DFT results

MnCoNiGa (space group F-43m)
functional: r2SCAN
DOS at the Fermi level: 0.24 per eV per atom

Zr3PdPt2Al3 (space group No. 189)
functional: r2SCAN
DOS at the Fermi level: 0.25 per eV per atom

Na2Os2O7 (space group No. 74)
functional: r2SCAN
DOS at the Fermi level: 0.21 per eV per atom

ScPt5Zn4 (space group No. 123)
functional: r2SCAN
DOS at the Fermi level: 0.30 per eV per atom

La3CuGe3 (space group No. 44)
functional: r2SCAN
DOS at the Fermi level: 0.46 per eV per atom

La4SiSeS2 (space group No. 10)
functional: r2SCAN+rVV10
DOS at the Fermi level: 0.38 per eV per atom

SrCa3Au (space group No. 11)
functional: r2SCAN
DOS at the Fermi level: 0.76 per eV per atom

Cu3Te2 (space group No. 11)
functional: r2SCAN
DOS at the Fermi level: 0.39 per eV per atom

MgCr2Pt9 (space group No. 123)
functional: r2SCAN
DOS at the Fermi level: 0.96 per eV per atom

FeCo3Sb12 (space group No. 148)
functional: r2SCAN
DOS at the Fermi level: 0.005 per eV per atom

Ti4Ta4Mo3 (space group No. 12)
functional: r2SCAN
DOS at the Fermi level: 0.97 per eV per atom

Rh4GaSb (space group No. 63)
functional: r2SCAN
DOS at the Fermi level: 0.70 per eV per atom